Computed values

Q: What does PBEsol give for Hf3NiSi4 (Pm)?
A: The calculated density is 9.290 g/cm3, the nearest-neighbor distance averaged over all atoms is 2.468 Å, the lattice parameter a is 5.080 Å, the unit cell dimension b is 3.773 Å, the c lattice constant is 6.706 Å and the angle β between the conventional lattice vectors a and c is 100.8 deg.

Task: estimate the PBEsol result for Fe2Mn (I4/mmm) (remark: doubtful).
Answer: calculated density 8.876 g/cm3, nearest-neighbor distance averaged over all atoms 2.429 Å, lattice parameter a 2.429 Å, c lattice constant 10.57 Å and average distance from the Mn site to its 12 nearest neighbors 2.433 Å